Simulation summary

Within HSE06-D3(BJ)//r2SCAN+rVV10, dicarbonyl(methylcyclopentadienyl)(nitrosyl)molybdenum adsorbed on a full inhibitor layer of acetic acid (bound by AcOH + OH* → C2H3O2* + H2O; 3.4 per nm²), less one molecule per cell, on amorphous SiO2 with 4.1 OH per nm² (1.45 nm² cell) (remark: not checked against measurements; one patch of a glass that a learned potential made; the slab has a lower form) is found to have a molecular adsorption energy (negative if bound) of -0.78 eV.
Within transition-state theory on optB88-vdW//r2SCAN+rVV10, tetrakis(dimethylamido)hafnium adsorbed on a full inhibitor layer of octylphosphonic acid (bound by OctPO3H2 + NH2* → PC8H18O3* + NH3; 4.3 per nm²) on amorphous Si3N4 with 4.3 NH2 and 4.3 NH per nm² (1.16 nm² cell, gas at 10 Pa) (remark: not checked against measurements; one patch of a glass that a learned potential made; the slab has a lower form; with estimated vibrations) is found to have a log10 of the equilibrium fractional coverage by the intact molecule at 250 °C, ignoring reactions of -7.8.
The reaction MoO2Cl2 → MoO2Cl(H)* + Cl* (addition of the surface's O-H to its oxo ligand, with what it took from the surface in brackets, in which further bonds part too) on aminated monoclinic HfO2(001) surface with 3.8 NH2 and 3.8 OH groups per nm² (all in bridging sites) (in-plane cell area 1.06 nm²) was studied in rev-vdW-DF2//r2SCAN+rVV10 (remark: not checked against measurements; other bonds change too; the slab has a lower form), where its energy of the adsorbed products relative to the separated reactants equals -1.34 eV.
Within optB88-vdW//r2SCAN+rVV10, the reaction Ru(acac)3 → Ru(acac)2* + acac* (Ru(acac)3 = tris(acetylacetonato)ruthenium) at a full inhibitor layer of bis(dimethylamino)dimethylsilane (bound by SiMe2(NMe2)2 → SiC6H17N2* + ½ H2; 1.9 per nm²), less one molecule per cell, on Ru(0001) (clean surface) (in-plane cell area 1.57 nm²) (remark: not checked against measurements) is found to have an energy of the adsorbed products relative to the separated reactants of -1.39 eV.